Calculated properties

With r2SCAN+rVV10, we obtain for a (110)-oriented surface of lanthanum platinum germanide LaPtGe (I4_1md, No. 109) (6.1 Å thick) a DOS within ~0.2 eV of EF of 0.640 states/eV per atom.

With r2SCAN, we obtain for a (001)-oriented surface of tungsten iridium oxide WIrO4 (P2_1/c, No. 14) (10.4 Å thick) (remark: doubtful) a DOS within ~0.2 eV of EF of 0.166 states/eV per atom.

With WC, we obtain for Cu3Au-type MnPt3 a DOS within ~0.2 eV of EF of 0.831 states/eV per atom, a mean Fermi speed of 4.027 10⁵ m/s, a spin polarisation of the electronic states near the Fermi level of 24.71 % and a maximum spin magnetic moment on a single atom of 3.804 μ_B. When it is measured, the ordered moment is 3.64 μB (Cu3Au type, for Mn, ordered state).

Calculations on TaHfSSe3 (Cm, No. 8) with PBE+D3(BJ) yield a DOS within ~0.2 eV of EF of 0.337 states/eV per atom.

With PBE, we obtain for Heusler MnCo2Ti (Fm-3m, No. 225) a DOS within ~0.2 eV of EF of 0.472 states/eV per atom, a mean Fermi speed of 3.081 10⁵ m/s, a spin polarisation of the electronic states near the Fermi level of 64.24 % and a maximum spin magnetic moment on a single atom of 3.120 μ_B.

With r2SCAN+rVV10, we obtain for Nb2CN(100) surface (C2/m, No. 12) (20.0 Å thick) a DOS within ~0.2 eV of EF of 0.359 states/eV per atom.

Calculations on a (311)-oriented film of Al (aluminium) (≈11 Å thick, Al → Ti substitution at the outermost Al sites) with optB86b-vdW (remark: doubtful) yield a DOS within ~0.2 eV of EF of 0.901 states/eV per atom.

Calculations on the (11-20) surface of CoAg (R-3m) (5.3 Å film) with PBEsol yield a DOS within ~0.2 eV of EF of 1.210 states/eV per atom, a spin polarisation of the electronic states near the Fermi level of -70.62 % and a maximum spin magnetic moment on a single atom of 1.868 μ_B.

Calculations on L12 In3Y(111) surface (5.4 Å thick) with r2SCAN (remark: doubtful) yield a DOS within ~0.2 eV of EF of 0.649 states/eV per atom.

Calculations on a two-dimensional (2D) nanosheet of niobium bismuth chloride NbBiCl (P3m1, No. 156) (number of layers: 2) with PBE+D3(BJ) yield a DOS within ~0.2 eV of EF of 0.550 states/eV per atom.

Calculations on a two-dimensional (2D) nanosheet of vanadium tin sulfide VSnS4 (C2/m, No. 12) (number of layers: 2) with LDA (remark: doubtful: the cells may differ in a second way, such as a distortion that only some of them made, so their differences needn't come from the stated change) yield a DOS within ~0.2 eV of EF of 0.464 states/eV per atom, a spin polarisation of the electronic states near the Fermi level of 40.00 % and a maximum spin magnetic moment on a single atom of 0.543 μ_B.

Calculations on a (110)-oriented surface of CrSi2 (chromium disilicide) (I4/mmm, No. 139) (13.1 Å thick) with PW91 (remark: doubtful) yield a DOS within ~0.2 eV of EF of 0.548 states/eV per atom.

Calculations on a (11-20)-oriented surface of hafnium zirconium titanium nitride HfZrTi2N4 (R-3m, No. 166) (7.8 Å thick) with PBE yield a DOS within ~0.2 eV of EF of 0.545 states/eV per atom.

Calculations on the (001) surface of Ti2Ag (I4/mmm) (12.1 Å film) with WC yield a DOS within ~0.2 eV of EF of 1.691 states/eV per atom.

Calculations on a (110)-oriented surface of tantalum niobium carbide TaNbC2 (P4/mmm, No. 123) (8.9 Å thick) with PW91 yield a DOS within ~0.2 eV of EF of 0.380 states/eV per atom.

Calculations on the (100) surface of Ti3MoSi2C6 (C2) (14.5 Å film) with r2SCAN+D3(BJ) yield a DOS within ~0.2 eV of EF of 0.294 states/eV per atom.

Calculations on NbTaAsP(010) surface (Imm2, No. 44) (5.1 Å thick) with r2SCAN yield a DOS within ~0.2 eV of EF of 0.858 states/eV per atom.

With WC, we obtain for TiNbCN (P4/mmm) a DOS within ~0.2 eV of EF of 0.387 states/eV per atom and a mean Fermi speed of 7.122 10⁵ m/s.

With PBE, we obtain for rocksalt cadmium monoxide(001) surface (9.6 Å thick) a DOS within ~0.2 eV of EF of 0.066 states/eV per atom.

With WC, we obtain for rhombohedral elemental antimony(11-20) surface (8.8 Å thick) (remark: doubtful) a DOS within ~0.2 eV of EF of 0.211 states/eV per atom.

With rev-vdW-DF2, we obtain for TaNbN (P3m1) a DOS within ~0.2 eV of EF of 0.376 states/eV per atom and a mean Fermi speed of 6.495 10⁵ m/s.

Calculations on a (001)-oriented surface of strontium nickel oxide SrNiO2 (Cmcm, No. 63) (3.7 Å thick) with PBEsol yield a DOS within ~0.2 eV of EF of 0.742 states/eV per atom, a spin polarisation of the electronic states near the Fermi level of -95.29 % and a maximum spin magnetic moment on a single atom of 0.700 μ_B.

With PBEsol, we obtain for the titanium ruthenium oxide TiRuO4 (Cmmm, No. 65) a DOS within ~0.2 eV of EF of 0.692 states/eV per atom.

With PBE, we obtain for Ti2SiGe (P2/m) a DOS within ~0.2 eV of EF of 0.594 states/eV per atom and a mean Fermi speed of 3.360 10⁵ m/s.